CoPt, thin (11-20)-oriented layer, about 8 Å thick ({110} on the underlying cubic axes) by LDA → workfunction 5.25 eV
Au<sub>4</sub>Cu [R-3m], (10-11) slab, 5.0 Å film by PBEsol → workfunction 5.33 eV